| compound | symmetry | case | functional | remark | result |
|---|---|---|---|---|---|
| Cs$_{4}$FeO$_{6}$Ru | #2 | - | r2SCAN+U | - | bulk modulus 34 GPa |
| CsAgCuTaTe4 | Ama2 | - | HSE | - | computed minimum direct band gap 1.93 eV; computed energy gap including spin-orbit interaction 1.83 eV |
| scheelite GeO$_{4}$Zr | - | temperature: 300 | r²SCAN | - | r2SCAN BTE lattice thermal conductivity along c at 300 K 9.65 W/m·K |
| Ge$_{4}$Li$_{2}$S$_{9}$ | #44 | - | r2SCAN+D4 | - | bulk modulus 31 GPa |
| NO$_{3}$TaTi | #4 | - | r²SCAN | - | E$_{f}$ -2.69 eV per atom |
| MgHf2CoNi2Sb3 | P3m1 | gap: HSE06, wavelength: 365, period: 100, width: 30, height: 200 | Meep, on r2SCAN with the gap of HSE06 | a lower bound | 365 nm extinction ratio as a wire-grid polarizer 67.0 dB |
| Zr3Nb2 | R-3m | - | r²SCAN | - | width of the photon-energy interval showing hyperbolic behaviour 0.00 eV; C* value in CIELAB colour space 2; L* value 77; a* (redness/greenness) 2; b* value -1; lowest plasma energy E$_{p}$ over electric-field directions 3.97 eV |
| Se$_{2}$TeZr | #2 | - | r2SCAN+rVV10 | - | volumetric mass density 5.97 g/cm^3; cohesion energy 4.60 eV per atom |
| KNbB2O6 | Pmn21 | (010) surface | r²SCAN | - | valence band maximum below the vacuum level 6.85 eV |
| stannite CuGaS$_{4}$Zn$_{2}$ | - | - | r²SCAN | - | net magnetization 0.00 μB per atom |
| Ge$_{2}$NiO$_{7}$Si | #1 | - | r2SCAN+U | - | volume per atom 10.5 Å3/atom |
| Mg2TiO3 | P-3m1 | - | r²SCAN | - | volumetric mass density 4.21 g/cm^3; E$_{hull}$ (compound itself excluded from the hull) 116 meV/atom; cohesion energy 5.57 eV per atom; DOS at E$_{F}$ 0.15 per eV per atom |